First-principles data

Al₂AuPd₆ [C2/m, No. 12] was studied in r²SCAN, where its EFG V_zz (Al) equals 1.09 ×10²¹ V/m², its η_Q(Al) equals 0.32, its absolute value of the nuclear quadrupole coupling constant of aluminum equals 3.87 MHz and its highest zero-field quadrupole resonance frequency of the Al nuclei equals 1.14 MHz.